Simulation summary

Q: What does AM05 give for ordered Mg0.5Zn0.5O (R-3m) (-3% uniaxial strain along [0001])?
A: The average volume per atom is 9.4 Å^3/atom.

Q: What does PBEsol give for Nb3AsP2 (Cm) (Cm order with 50% unlike pairs)?
A: The average volume per atom is 16.1 Å^3/atom.

Q: What does r2SCAN give for Na2CoRuO4 (C2/m)?
A: The highest spin moment of any atom is 2.693 Bohr magnetons.

Q: What does r2SCAN give for TaTi3Si4 (Pmmm)?
A: The lattice parameter along the a axis is 3.580 angstrom, the unit-cell edge length b is 4.377 angstrom, the lattice parameter c is 7.551 angstrom, the mass density is 6.133 g/cm³, the nearest-neighbor distance averaged over all atoms is 2.595 angstrom and the distance from tantalum to the closest atom in its first coordination shell is 2.624 angstrom.

Task: estimate the PBEsol result for Al5CuIr (Cm).
Answer: average volume per atom 14.9 Å^3/atom

Q: What does HSE06 give for CuBiSeO (P4/nmm) (-3% biaxial strain in the (110) plane, other dimensions held)?
A: The computed Eg^dir is 1.702 eV.

Q: What does EAM (force field) give for NiAl3 (Pm-3m)?
A: The average volume per atom is 15.4 Å^3/atom.

Task: estimate the PBEsol result for Al4RuNiIr2 (Cmmm).
Answer: computed band gap Eg 0.00 eV

Q: What does PET-OMat-S (machine-learned potential) give for galena (PbS) (Fm-3m) (+0.75% uniaxial strain along [001])?
A: The wavenumber of the lowest-lying optical phonon at the Brillouin zone centre (negative if imaginary) is 12.16 cm^-1.

Q: What does PBEsol give for Sc5GaN6 (C2/m) (remark: doubtful: the gap is so narrow that the bands may be inverted)?
A: The hole effective mass (harmonic mean over directions) is 0.404 m0.

Q: What does rev-vdW-DF2 give for Ti4CN (I-4m2) (+0.5% biaxial strain in the (001) plane)?
A: The density of states within about 0.2 eV of the Fermi energy is 0.537 states/eV per atom.

Task: estimate the r2SCAN result for TiSrO3 (Amm2) (+1.6% uniaxial strain along [100]).
Answer: strain energy 2.589 meV atom⁻¹ and stress along the uniaxial loading direction (positive for tension) 4.279 GPa